formula	symmetry	system	method	remark	result
bare (0001) face of ruthenium	-	reaction SiMe3(NEt2) → C7H18NSi* + H* (by C-H scission; SiMe3(NEt2) = (diethylamino)trimethylsilane), lateral cell area 1.01 nm², under 10 Pa of gas	transition-state theory on r2SCAN+rVV10	this method missed its lab check on sticking probabilities; assumes that the H is carried off	log10 of the net rate per site in s⁻¹ at 150 °C, for this reaction in the absence of competing ones 4.3; log10 of the net rate per site in s⁻¹ at 250 °C, for this reaction in the absence of competing ones 4.3; log10 of the net rate per site in s⁻¹ at 350 °C, for this reaction in the absence of competing ones 4.2; log10 of the net rate per site in s⁻¹ at 450 °C, for this reaction in the absence of competing ones 4.1
transformation of surface-bound Ti(NH2)Br4 into surface-bound Ti(HBr)(NH)Br3 on the nitrogen/titanium-terminated (100) face of TiN	-	-	optB88-vdW//rev-vdW-DF2	the same calculation in rev-vdW-DF2 missed its lab check	ETS − EIS, with the adsorbed reactant as initial state 1.35 eV
amorphous InGaZnO4 with 6.9 OH/nm²	-	reaction Ru(EtCp)2 → Ru(EtCp)* + EtCp* (Ru(EtCp)2 = bis(ethylcyclopentadienyl)ruthenium), lateral cell area 1.16 nm², under 10 Pa of gas	transition-state theory on r2SCAN+rVV10	this method missed its lab check on sticking probabilities; crowded by its periodic images; one patch of a glass that a learned potential made; the product can fall back, so it assumes a further step that takes 1 s; the saddle covers only part of the step; the slab has a lower form; with estimated vibrations	log10 of the net rate per site in s⁻¹ at 150 °C, for this reaction in the absence of competing ones -23.3; log10 of the net rate per site in s⁻¹ at 250 °C, for this reaction in the absence of competing ones -21.2; log10 of the net rate per site in s⁻¹ at 350 °C, for this reaction in the absence of competing ones -20.2; log10 of the net rate per site in s⁻¹ at 450 °C, for this reaction in the absence of competing ones -19.4
Ta (tantalum)	Im-3m	free-standing 3.98 nm thick (110) film, thickness 17 ML, temperature 300 K, current direction [1-1-1]	PBEsol + non-self-consistent spin-orbit coupling on rescaled r2SCAN geometries	not checked against measurements	width-normalised ballistic conductance for a chemical potential shift of -0.2 eV 80.5 G₀/nm; width-normalised ballistic conductance for a chemical potential shift of -0.1 eV 76.9 G₀/nm; width-normalised ballistic conductance for a chemical potential shift of +0.1 eV 67.8 G₀/nm; width-normalised ballistic conductance for a chemical potential shift of +0.2 eV 64.5 G₀/nm
freestanding HfO2 membrane with (101) faces and 2 cation layers, derived from the tetragonal P42/nmc polymorph	-	Miller indices referred to a 3.6 × 3.6 × 5.2 Å cell, 4 H2O adsorbed per 45 Å² surface cell on each side	r2SCAN on r2SCAN+rVV10 geometries	not checked against measurements; it may have no barrier to the lower form; sensitive to the arrangement of H; only metastable	abs. face-to-face vacuum-level offset 0.00 eV
gaseous [Cu(iPr-fmd)]2	-	iPr-fmd: N,N'-diisopropylformamidinato	PBE0-D3(BJ)	-	dipole moment μ 0.00 D; HOMO energy level -5.12 eV; calculated HOMO–LUMO gap 4.91 eV; E_ZPE 1143.3 kJ/mol; S°(298 K) 707 J/(mol K); harmonic ν̃ of the most intense IR band 1680 cm^-1
non-crystalline In–Ga–Zn oxide with [In]:[Ga]:[Zn] = 4:1:1	-	O atom (bonded to 2 In, 1 Ga and 1 Zn; 3.73 Å from the defect) at an O vacancy (charge 0; the missing O was bonded to 4 In; nearest metals In at 1.7 Å, In at 1.9 Å, In at 2.4 Å, In at 2.7 Å and In at 3.5 Å)	HSE06 on r2SCAN geometries	such values missed their lab check; a learned potential made the glass	NQCC C_Q for ¹⁷O -1.46 MHz
breaking of the Si-O bond in a cluster model of SiO2, Si(OH)F2-OSiH3, on reaction with HF2⁻ in the aqueous phase	-	plus 4 explicit H2O, etchant conc. 1 M, proceeding associatively	ωB97M-V/C-PCM//B3LYP-D4	this method missed its lab check; in ωB97M-V/SMD it lies below a neighboring minimum, so is no barrier from that side	Gibbs free energy of TS3 (H transfer) relative to the separated reactants at 25 °C -4.5 kJ/mol
bare (110) face of molybdenum	-	reaction [CHO2]* + MoCl5 → Cl* + [CHO2]MoCl4* at a full inhibitor layer of HCOOH (bound by HCOOH → CHO2* + ½ H2; 7.2 per nm²), lateral cell area 1.54 nm², under 10 Pa of gas	transition-state theory on rev-vdW-DF2//r2SCAN+rVV10	not checked against measurements; each molecule is taken to wait as the bound ion; from a constrained structure, not a true saddle; the constraint may raise the top; with estimated vibrations	log10(k_−1/s⁻¹) for the reverse step at 400 °C 9.9
Al-terminated CsCl-type NiAl(100) under a thin melt-quenched Ta layer	-	layer of 26 atoms per nm², mean of 2 samples, 131 Å² surface cell	PBEsol + Boltzmann transport	the same calculation in r2SCAN missed its lab check on pure metals; a learned potential made the layer; so thin a layer can crystallize, which makes the result depend on the cell	surface diffuseness 1 − p (0 = fully specular) 0.754; surface-scattering contribution to the resistivity–thickness product per surface, thick-film limit 8.64 μΩ cm nm
gas-phase dissociative ionization e⁻ + ZnMe(OH) → Zn(OH) + CH3⁺ + 2 e⁻	-	-	B2GP-PLYP-D3(BJ)//ωB97X-D3(BJ)	not checked against measurements	minimum energy thermochemically required for the reaction at 0 K 12.94 eV
rock-salt NbC	Fm-3m	-	rev-vdW-DF2	not checked against measurements	ΔGf(200 °C), harmonic approximation -0.639 eV atom⁻¹; ΔGf(300 °C), harmonic approximation -0.638 eV atom⁻¹; ΔGf(400 °C), harmonic approximation -0.637 eV atom⁻¹
BuOH adsorbed on hydroxylated α-Al2O3(0001), with 15.3 bridging OH per nm²	-	adsorbed without dissociation, 0.73/nm²	r2SCAN+rVV10	-	E_def(surface) 0.07 eV; adsorbate deformation energy 0.04 eV; interaction term of the adsorption energy, with adsorbate and surface in their deformed geometries -1.07 eV; non-local van der Waals contribution to the adsorption energy -0.32 eV
oxygen vacancy in TiN(001)/a-HfO2/TiN(001) stack with oxygen content raised by 5.2 atoms per nm²	-	N = 8.6×10¹³ cm⁻², a-HfO2 site coordinated to 4 Hf, 9.7 Å from the electrode's outermost plane at interface 1	HSE06 hybrid DFT	one site in one model; only metastable here; includes a wider rearrangement of the stack; a lone defect's would differ; not checked against measurements	E_f at the electrode's EF (O2 molecule reference) 3.20 eV; energy of O uptake by the electrode from this site onto an interior N site, the N relocating towards or into the interface (negative when downhill) 3.87 eV; ΔE_seg of O from this site to the nearer interface (negative = favourable) 1.65 eV
Si–N bond cleavage by F⁻ in the silicon nitride cluster model Si(NH2)F2-N(SiH3)2 in aqueous solution	-	plus 3 explicit H2O, etchant conc. 1 M, proceeding associatively	LC-ωPBE-D3(BJ)/SMD//B3LYP-D4	this method missed its lab check	free-energy change at 25 °C on going from the separated reactants to the fourth transition state (in which Si–N breaks and H is transferred) 34.3 kJ/mol; relative free energy of the product complex (PC) at 25 °C, with the sum of the isolated reactants set to zero -21.3 kJ/mol
gas-phase dissociative electron attachment e⁻ + Ru(acac)(CO) → Ru(CO)⁻ + acac	-	acac: acetylacetonato	PBE0-D3(BJ)//ωB97X-D3(BJ)	not checked against measurements	minimum energy thermochemically required for the reaction at 0 K 2.72 eV